Computed values

A surface Al atom (bonded to 9 Al, and to Mo of the adsorbate; 0.1 Å below the adsorbate-free surface's top heavy atom) beside intact adsorbed MoCl5 on pristine Al(111) (surface coverage 0.91 nm⁻²) was studied in r2SCAN ΔSCF on r2SCAN+rVV10 geometries (remark: its lab check passed, but had no case like this; may be in another magnetic state), where its Al 2p3/2 binding energy (referenced to the Fermi level, calibrated to one measured line) equals 70.85 eV, its Al 2p3/2 relative binding energy (substrate line set to zero) equals -1.80 eV, its initial-state part of BE(Al 2p3/2) − BE(substrate Al 2p3/2) equals -0.52 eV and its final-state relaxation term in BE(Al 2p3/2) − BE(substrate Al 2p3/2) equals -1.28 eV.
A surface Al atom (bonded to 3 N and F; 1.8 Å below the adsorbate-free surface's top heavy atom) beside intact adsorbed acetic acid on AlN(0001), with three F for every four top Al atoms (coverage 1.00 per nm²) was studied in HSE06 ΔSCF on r2SCAN+rVV10 geometries (remark: its lab check passed, but had no case like this; the slab has an unscreened polarization field; the slab's own field lowers the top's lines by roughly 0.55 eV against the substrate's; its calibration, in a metal, may not carry over; a bond of the surface opens), where its BE(Al 2p3/2) relative to E_vac of the surface prior to adsorption (single-line experimental calibration) equals 80.98 eV.